Simulation summary

Q: What does PET-MAD-S 1.6 (machine-learned potential) give for In3Ga3P2As4 in P3m1?
A: The volume is 25 Å³ per atom.

Task: estimate the DFT-PBEsol result for TiIn2AlO6 in R3 (biaxially strained by -2% in the (0001) plane).
Answer: density of states within about 0.2 eV of the Fermi level 0.435 states/eV per atom, spin polarisation near the Fermi level 85.74 %, largest spin moment on one atom 0.592 μB, energy relative to the unstrained cell 10.18 meV/atom and mean in-plane stress, positive in tension -7.162 GPa

Task: estimate the DFT-r2SCAN result for Na2ScTiS4 in P2/m.
Answer: density 2.884 g/cm³, mean distance to the nearest neighbour 2.606 Å, lattice constant a 6.376 Å, lattice constant b 3.674 Å, lattice constant c 6.898 Å and β of the conventional cell 107.9 °

Task: estimate the DFT (LDA) result for Co3RuNi4Si4 in P-1 (biaxially strained by +1% in the (100) plane).
Answer: density of states within about 0.4 eV of the Fermi level 0.801 states/eV per atom

Q: What does WC give for GaAs in Cmcm?
A: The density of states within about 0.4 eV of the Fermi level is 0.348 states/eV per atom.

Task: estimate the PET-OMat-S (machine-learned potential) result for La2Zn5Al3 in P-4m2.
Answer: volume 20 Å³ per atom

Q: What does HSE12s give for plutonium(III) oxysulfide in P-3m1 (+1.6% uniaxial deformation along [0001])?
A: The net moment is 2.0 μB per atom.

Q: What does HSE06+D3 give for fluorine in Cmce?
A: The theoretical band gap is 6.4 eV.